Within DFT (r2SCAN), CsCl-type MnPd (-2% biaxial strain in the (111) plane) (remark: not the ground state; doubtful) is found to have a mean Fermi velocity of 5.585 10⁵ m/s.